DFT results

r2SCAN predicts that trigonal Sr$_{3}$Cu$_{2}$Be$_{2}$As$_{4}$ (No. 164) has a width of the hyperbolic range of photon energy of 0.00 eV, a chroma C* of 4, a lightness L* of 70, a redness a* of -3, a yellowness b* of 1 and a share of sunlight that a flat surface absorbs of 65 %.